Within r²SCAN, an In atom (bonded to 6 O; 3.64 Å from the defect) at an O vacancy (charge +2; the missing O was bonded to 1 In and 2 Ga; nearest metals Ga at 2.1 Å, In at 2.2 Å, Ga at 2.4 Å, Zn at 3.0 Å and Ga at 3.0 Å) in non-crystalline InGaZnO₄ formed by cooling at 270 kelvin per picosecond (remark: such values missed their lab check, which had only other elements; a learned potential made the glass; includes a lasting rearrangement of the glass) is found to have a quadrupole coupling C_Q of ¹¹⁵In of 191 MHz and a field-gradient asymmetry η of 0.80. H2 adsorbed on amorphous SiO₂ with 4.1 OH per nm², carrying the product of O-H* + MoO₂Br₂ → O-MoO₂Br* + HBr (1.45 nm² cell) was studied in transition-state theory on rev-vdW-DF2//r²SCAN+rVV10 (remark: not checked against measurements; one patch of a glass that a learned potential made; the slab has a lower form), where its Arrhenius activation energy of molecular desorption (250 °C) equals 0.06 eV, its log10 of the rate constant of molecular desorption in s⁻¹ (150 °C) equals 12.3, its log10 of the rate constant of molecular desorption in s⁻¹ (250 °C) equals 12.5, its log10 of the rate constant of molecular desorption in s⁻¹ (350 °C) equals 12.6 and its log10 of the rate constant of molecular desorption in s⁻¹ (450 °C) equals 12.6.